According to BEEF-vdW, ZnSr$_2$O$_3$ in Immm has a heat of formation of -2.32 eV atom⁻¹.

According to DFT-PBEsol, Be$_4$AgLiNa$_2$Sb$_4$ in C2/m has a heat of formation of -0.08 eV atom⁻¹.

At the PET-OMAD-S (machine-learned potential) level, VTa$_2$NbC$_2$ in Pm shows a heat of formation of -0.57 eV atom⁻¹.

According to r²SCAN+D3(BJ), GaRu$_2$Sc$_3$ in P4/mmm has a heat of formation of -0.72 eV atom⁻¹.

According to DFT-PBEsol, Al$_9$NbTaMo in Fmm2 has a heat of formation of -0.34 eV atom⁻¹.

According to SCAN, ZnCsSb in R3m (remark: doubtful: it includes the strain energy of another functional's geometry) has a heat of formation of -0.39 eV atom⁻¹.

At the DFT (r2SCAN) level, Hg$_2$I$_4$BrCl in P1 (remark: doubtful: it includes the strain energy of another functional's geometry) shows a heat of formation of -0.50 eV atom⁻¹.

At the DFT-PBEsol level, CsRbCdSnCl6 in R3 shows a heat of formation of -1.51 eV atom⁻¹.

According to PET-OMat-S (machine-learned potential), ZnMg$_2$BN$_3$ in P6$_3$/mmc has a heat of formation of -0.76 eV atom⁻¹.

According to rMS-RPBEl, Ru$_2$LaAs$_2$ in I4/mmm has a heat of formation of -0.82 eV atom⁻¹.

According to MACE-MPA-0 (machine-learned potential), AlRu$_4$Ti$_3$ in Pmmm has a heat of formation of -0.79 eV atom⁻¹.

According to hybrid DFT (HSE06), Ga$_2$PdV in P4/mmm has a heat of formation of -0.50 eV atom⁻¹.